Simulation summary

compound	symmetry	system	functional	remark	result
ZnInF6(11-20) surface	R-3, rhombohedral	5.3 Å thick film	DFT (PBEsol)	-	DOS within ~0.2 eV of E_F 1.149 states/eV per atom
BaIrRh2In4	R-3m, rhombohedral	-	DFT (r2SCAN)	-	DOS within ~0.2 eV of E_F 0.513 states/eV per atom
NbRh2Al	-	(110) film, about 8 Å thick, with Cd for the outermost Al	DFT (PBEsol)	doubtful	DOS within ~0.2 eV of E_F 0.698 states/eV per atom
RbKPt2O4	Amm2	(010) surface, 4.7 Å film	TM	-	DOS within ~0.2 eV of E_F 0.527 states/eV per atom
Rb3NiO2(1 0 0) surface	P42/mnm, tetragonal	6.2 Å thick film	DFT (PBEsol)	-	DOS within ~0.2 eV of E_F 1.085 states/eV per atom; maximum local spin moment 0.823 Bohr magnetons
ScZnIn(11-20) surface	P63mc, hexagonal	4.5 Å thick film	hybrid DFT (HSE06)	-	DOS within ~0.2 eV of E_F 0.455 states/eV per atom
CoPtNi5	R3m, rhombohedral	-	DFT (PBEsol)	-	DOS within ~0.2 eV of E_F 1.454 states/eV per atom; spin polarization near the Fermi level -75.48 %; maximum local spin moment 1.756 Bohr magnetons
Ba3SnCl2(1 0 0) surface	Immm, orthorhombic	9.5 Å thick film	DFT (PBEsol)	-	DOS within ~0.2 eV of E_F 0.268 states/eV per atom
CaNi2P4(0 1 0) surface	Fddd, orthorhombic	11.5 Å thick film	DFT (r2SCAN)	-	DOS within ~0.2 eV of E_F 0.409 states/eV per atom
ScPdIn2	-	film with its surfaces parallel to the (001) planes, thickness: approx. 11 Å, indexing: ordered cell, substitution: Mg for outermost In	optB88-vdW	-	DOS within ~0.2 eV of E_F 0.687 states/eV per atom
UCuPO(1 0 0) surface	P4/nmm, tetragonal	3.7 Å thick film	DFT (PBEsol)	-	DOS within ~0.2 eV of E_F 1.266 states/eV per atom; spin polarization near the Fermi level 93.56 %; maximum local spin moment 1.495 Bohr magnetons
Zr3TiRh4	P4/mmm	-	DFT (r2SCAN)	-	DOS within ~0.2 eV of E_F 1.026 states/eV per atom
SrCaNi3(11-20) surface	P3m1, trigonal	4.0 Å thick film	DFT (PBEsol)	-	DOS within ~0.2 eV of E_F 1.197 states/eV per atom
Mn2Fe5(1 0 0) surface	P-1, triclinic	8.7 Å thick film	DFT (PBEsol)	-	DOS within ~0.2 eV of E_F 1.261 states/eV per atom; spin polarization near the Fermi level 25.46 %; maximum local spin moment 3.247 Bohr magnetons
La5NS4	R-3m	-	HISS	-	DOS within ~0.2 eV of E_F 0.367 states/eV per atom
LaRhGa(10-10) surface	P-62m, hexagonal	18.4 Å thick film	r2SCAN+SOC	-	DOS within ~0.2 eV of E_F 0.739 states/eV per atom
TiSi2-type TiGe2(0 0 1) surface	-	4.4 Å thick film	DFT (PBEsol)	-	DOS within ~0.2 eV of E_F 0.750 states/eV per atom
B2 GdCu(1 1 0) surface	-	14.6 Å thick film	hybrid DFT (HSE06)	-	DOS within ~0.2 eV of E_F 0.573 states/eV per atom; spin polarization near the Fermi level 7.94 %; maximum local spin moment 7.274 Bohr magnetons
PtAg5(10-10) surface	P-62m, hexagonal	12.8 Å thick film	hybrid DFT (HSE06)	-	DOS within ~0.2 eV of E_F 0.231 states/eV per atom
La2Au(0 0 1) surface	Pnma, orthorhombic	14.1 Å thick film	HSE03	-	DOS within ~0.2 eV of E_F 0.908 states/eV per atom
YFe2BSi(1 0 0) surface	I4mm, tetragonal	3.7 Å thick film	DFT (r2SCAN)	-	DOS within ~0.2 eV of E_F 0.564 states/eV per atom; maximum local spin moment 2.531 Bohr magnetons
V4W	R-3m	(0001) surface, 13.0 Å film	DFT (LDA)	-	DOS within ~0.2 eV of E_F 1.484 states/eV per atom
Ni2GaP(0 1 0) surface	P21/c, monoclinic	8.4 Å thick film	r2SCAN+rVV10	-	DOS within ~0.2 eV of E_F 0.545 states/eV per atom
AuCu5(1 0 0) surface	Cmmm, orthorhombic	11.0 Å thick film	DFT (PBEsol)	-	DOS within ~0.2 eV of E_F 0.311 states/eV per atom
Mo2CoB2	-	film with its surfaces parallel to the (100) planes, ~11 Å thick, outermost Co replaced by Fe	DFT (r2SCAN)	-	DOS within ~0.2 eV of E_F 0.568 states/eV per atom; spin polarization near the Fermi level -2.51 %; maximum local spin moment 3.167 Bohr magnetons
RhPt5	-	(100) film, about 10 Å thick, with Ir for the outermost Pt	DFT (r2SCAN)	-	DOS within ~0.2 eV of E_F 1.569 states/eV per atom
Ti2Ga5(1 0 0) surface	P4/mbm, tetragonal	9.0 Å thick film	DFT (r2SCAN)	-	DOS within ~0.2 eV of E_F 0.744 states/eV per atom
L12 NbRh3(1 1 1) surface	-	8.9 Å thick film	r2SCAN+SOC	-	DOS within ~0.2 eV of E_F 1.007 states/eV per atom
Sc2ZrIn	I4/mmm	(100) surface, 13.1 Å film	DFT (LDA)	-	DOS within ~0.2 eV of E_F 1.619 states/eV per atom
AuCuSnBi(11-20) surface	P3m1, trigonal	6.5 Å thick film	DFT (LDA)	-	DOS within ~0.2 eV of E_F 0.513 states/eV per atom
Hf4GaAsN2(11-20) surface	P-6m2, hexagonal	6.6 Å thick film	DFT (r2SCAN)	-	DOS within ~0.2 eV of E_F 0.515 states/eV per atom
ordered TaW0.8Mo0.2	P4/mmm, tetragonal	-	BEEF-vdW	-	DOS within ~0.2 eV of E_F 0.718 states/eV per atom